SevenNet-0 (machine-learned potential) predicts that Al2BIn3P6 in Cm, no. 8 has a bulk elastic modulus of 73 GPa.

rigid-ion Morse (force field) predicts that fluorite-type O2Sn has a bulk elastic modulus of 233 GPa. When O2Sn (P42/mnm) is measured, the bulk modulus is 205 GPa.